Computed values

At the r2SCAN meta-GGA level, neutral antisite silicon on the tungsten sublattice (next to 2 Ge and 8 Si) in ordered WSi<sub>1.5</sub>Ge<sub>0.5</sub> (Amm2) (supercell size: 36 atoms) shows a D(E) averaged from about 0.4 eV below to about 0.4 eV above E<sub>F</sub> of 0.218 states/eV per atom.
At the PET-MAD-S 1.6 (machine-learned potential) level, a boron substitutional on aluminum in ordered Al<sub>0.25</sub>Ga<sub>0.75</sub>N (P-43m) (site fraction 1/4) shows a substitution energy of 2.29 eV.
According to rVV10, Fe3 Pd1 (Fm-3m) has a D(E) averaged from about 0.2 eV below to about 0.2 eV above E<sub>F</sub> of 1.032 states/eV per atom, an avg. Fermi velocity v<sub>F</sub> of 2.346 10⁵ m/s, a spin polarization near the Fermi level of -69.54 % and a largest local spin magnetic moment μ<sub>spin</sub> of 2.799 μ_B.
At the DFT (PBE) level, ordered In<sub>0.5</sub>Ga<sub>0.5</sub>Sb (R3m) shows a cell parameter a of 4.546 angstrom and a c-axis length of 44.61 angstrom.
According to DFT-LDA, a neutral nitrogen monovacancy (next to 6 Sc) in N3 Sc2 Y1 (P4/mmm) (48-atom cell, μ<sub>i</sub> = μ<sub>i</sub>(pure element)) has a formation energy E<sub>f</sub> of 3.77 eV.
At the MACE-MPA-0 (machine-learned potential) level, the (0001) surface of GaInO3 (R-3) (4.7 Å film) shows a surface energy of 1.26 J/m2.
According to DFT (PBEsol), C1 Ga4 O4 (Cmc2<sub>1</sub>) has a volumetric mass density of 4.803 g/cm3, a mean distance to the closest neighbouring atom of 1.879 angstrom, a cell parameter a of 5.965 angstrom, a unit-cell parameter b of 8.787 angstrom, a c-axis length of 9.365 angstrom and a mean interatomic distance between gallium and its 4 nearest neighbouring atoms of 1.907 angstrom.
According to HSE06 hybrid DFT, the (100) facet of Hg2 Mg1 S1 Te2 (Imm2) (film 6.7 angstroms in thickness) has an EA of 4.14 eV.
According to optB88-vdW, the (010) surface of PtGe2 (Pnnm) (9.3 Å film) has a D(E) averaged from about 0.2 eV below to about 0.2 eV above E<sub>F</sub> of 0.541 states/eV per atom.
At the WC level, C1 Si3 (P-4m2) ((001) biaxial strain, ε<sub>∥</sub> = +1.2%) shows a D(E) averaged from about 0.4 eV below to about 0.4 eV above E<sub>F</sub> of 0.139 states/eV per atom.
At the DFT-LDA level, the (10-10) facet of Te1 Zn1 (P6<sub>3</sub>mc) (film 3.7 angstroms in thickness) shows a calculated lowest direct band-gap energy E<sub>dir</sub> of 2.126 eV. Measurements on bulk Te1 Zn1 (cubic, F-43m) find a band gap of 2.26 eV (300 K).
At the r2SCAN meta-GGA level, the (100) facet of ordered Hf<sub>0.5</sub>Zr<sub>0.5</sub>S<sub>2</sub> (I-4m2) (film 10.1 angstroms in thickness) shows an EA of 5.07 eV.
According to DFT (PBEsol), the (0001) facet of K3 P1 (P6<sub>3</sub>/mmc) (film 5.1 angstroms in thickness) has an EA of 1.82 eV.
According to DFT (PBEsol), a film with its surfaces parallel to the (110) planes of Al2 Co1 Cu1 (thickness ≈ 10 Å, Ni substituted for the outermost Al) has a net magnetization of 0.26 Bohr magnetons per atom.
According to DFT-LDA, an ultrathin sheet of S3 Ti1 (P2<sub>1</sub>/m) (1-layer) has an EA of 5.41 eV.
At the DFT (PBE) level, As4 Hf1 Ir3 Rh3 (Amm2) shows a cell parameter a of 3.733 angstrom, a unit-cell parameter b of 7.310 angstrom, a c-axis length of 12.78 angstrom, a volumetric mass density of 12.99 g/cm3, a mean distance to the closest neighbouring atom of 2.475 angstrom and a mean interatomic distance between rhodium and its 2 nearest neighbouring atoms of 2.470 angstrom.